GaNi2Mg3 (Fd-3m)
functional: r2SCAN meta-GGA
B_0: 87 GPa

PbIn2S4 (Pnma), (302) surface
functional: r2SCAN meta-GGA
surface formation energy: 0.43 J/m²

PbFCl-type CaClF (001) surface
functional: r2SCAN meta-GGA
ionization potential (IP): 8.40 eV

Sn2InNi2Co2Sc (P-4m2)
functional: r2SCAN meta-GGA
B_0: 123 GPa

AgSbTeO6 (P-31c)
functional: HSE06 with spin-orbit coupling where it matters, over all directions
effective mass of electrons: 0.35 m_0

Ti2Ba3O6 (I4/mmm), O self-interstitial
functional: r2SCAN meta-GGA
change in total cell magnetisation on addition of one oxygen atom: 1.46 μ_B

SrCaLa8Si6O26 (P3), (0001) surface
functional: r2SCAN meta-GGA
surface formation energy: 0.93 J/m²

MgNb2O6 (Pbcn), (010) surface
functional: r2SCAN meta-GGA
ionization potential (IP): 7.78 eV

Bi4RbSe7 (C2/m), neutral Se monovacancy, Se-rich growth conditions
functional: r2SCAN meta-GGA
E_form: 0.57 eV

NiCu2SiO5 (C2/m)
functional: r²SCAN+U
shear elastic modulus: 50 GPa
tensile modulus: 132 GPa

K3TlTe2O6 (P-3)
functional: HSE06 hybrid DFT
formation energy: -1.31 eV atom⁻¹

Tl4Nb4O13 (F-43m)
functional: r²SCAN+rVV10
formation energy: -2.25 eV atom⁻¹

Ag2SiTe2Se (Cmc21)
functional: r2SCAN meta-GGA
formation energy: -0.15 eV atom⁻¹

Mo2Rb3Cl9 (P63/mmc)
functional: r²SCAN+U+rVV10
largest local moment: 2.03 μ_B
magnetization: 0.00 T
energy by which FM order is favored over the best competing order: -60 meV per magnetic atom

Ga8Mg3Li (P3m1)
functional: r2SCAN meta-GGA
volume per atom: 18.2 A^3/atom

Al4C2SeS (10-13) surface (P3m1)
functional: r2SCAN meta-GGA
surface formation energy: 0.88 J/m²

HfTaN3 (Pnma), Al on Hf's site
functional: the study of a defect (r²SCAN, against HSE06's band edges)
energy of formation of the defect with the Fermi energy at the gap centre, in the growth limit that favours it: 3.00 eV

WLa6O12 (R-3)
functional: HSE06 hybrid DFT
theoretical band gap: 4.72 eV

Sc5Si2Sb2 (Cmce)
functional: r2SCAN meta-GGA
area-weighted mean surface energy from the Wulff construction: 1.00 J/m²
area fraction of the dominant facet family in the Wulff shape: 41 %
flatness of the crystal's equilibrium form: 1.479
Wulff shape elongation: 1.02
Wadell sphericity of the Wulff polyhedron: 0.88
nanoparticle formation energy (size 5 nm): -0.798 eV atom⁻¹

HfZnB4C16N16 (P-3m1)
functional: r²SCAN+rVV10
remark: the magnetic order is undecided
largest local moment: 0.30 μ_B
magnetization: 0.04 T
abs(P(E_F)): 74 %

CuAlP2S6 (P21/c)
functional: r²SCAN, averaged at 300 K, over all directions
average hole effective mass: 1.41 m_0

InBiTeO6 (11-24) surface (P-31c)
functional: r2SCAN meta-GGA
surface formation energy: 0.95 J/m²

TiCa16Ge15N32 (I-4)
functional: r²SCANh
volume per atom: 13.1 A^3/atom

Y2Ba4O7 (P21/c)
functional: HSE06 hybrid DFT
theoretical band gap: 4.54 eV